{"formula": "decomposition of surface-bound BH2 to surface-bound BH and hydrogen adatom on Rh(211)", "xc": "RPBE//rev-vdW-DF2", "activation energy from the adsorbed reactant [eV]": 0.01}
{"formula": "formation of surface-bound C6H6 and H from adsorbed cyclo[CH2CHCHCHCHCH] on Mo(110)", "xc": "optB88-vdW//rev-vdW-DF2", "remark": "the same calculation in rev-vdW-DF2 missed its lab check", "activation energy from the adsorbed reactant [eV]": 0.12}
{"formula": "elementary step RuF* → Ru* + F* on Ru(0001) in the presence of 3.9 preadsorbed C* per nm²", "case": "supercell area of 1.02 nm²", "xc": "optB88-vdW//rev-vdW-DF2", "remark": "the same calculation in rev-vdW-DF2 missed its lab check on clean surfaces' barriers; the search may have missed a lower arrangement of the layer", "activation energy from the adsorbed reactant [eV]": 1.09, "reverse barrier referenced to the products adsorbed separately [eV]": 0.13, "coverage-induced shift of the transition-state energy from its clean-surface value, both relative to the gas phase [eV]": 0.18}
{"formula": "elementary step SiH3N(CH3)2* → SiH2N(CH3)2* + H* over the silicon-terminated (021) facet of C49-phase TiSi2 (axis convention a < c < b)", "xc": "r²SCAN+rVV10//rev-vdW-DF2", "remark": "the same calculation in rev-vdW-DF2 missed its lab check; the surface itself rearranges", "activation energy from the adsorbed reactant [eV]": 0.08, "energy of the activated complex relative to the reactant in the gas phase [eV]": -1.29}
{"formula": "reaction cyclo[C(CH2CH3)CH2CH2CHCH]* → EtCpH* + H* on Ir(211)", "case": "EtCpH: 1-ethylcyclopentadiene", "xc": "RPBE//rev-vdW-DF2", "activation energy from the adsorbed reactant [eV]": 0.34}
{"formula": "F loss from adsorbed Mo(NH)F6 to give Mo(NH)F5* and F* on β-Mo2N(001) with Mo/N termination", "xc": "rev-vdW-DF2", "remark": "this method missed its lab check", "activation energy from the adsorbed reactant [eV]": 0.13}
{"formula": "bond scission in CH2NH* yielding CHNH* + H* on hexagonal MoSi2(10-11) terminated by Si atoms", "xc": "RPBE//rev-vdW-DF2", "activation energy from the adsorbed reactant [eV]": 1.07, "energy of the activated complex relative to the reactant in the gas phase [eV]": -0.26}
{"formula": "decomposition of adsorbed Ta(cyclo[CCHCHCHCH])(CO)4 to adsorbed Ta(CO)4 and adsorbed cyclo[CCHCHCHCH] on the silicon-terminated (10-12) surface of TaSi2", "xc": "rev-vdW-DF2", "remark": "this method missed its lab check; the surface itself rearranges; the barrier may be far too high, as the path may not begin at the reactant's lowest pose", "activation energy from the adsorbed reactant [eV]": 0.98}